First-principles data

NbIn₄S₂ [P3̄m1, trigonal], wavelength: 633, thickness: 10 | r2SCAN+rVV10 | least plasma energy over polarisations 1.78 eV | ratio of the second-greatest to the greatest of the three principal plasma energies 1 | reflectance at 633 nm 79 % | plasmonic quality −ε1/ε2 at 633 nm 1.47 | lightness L* 89 | redness a* 1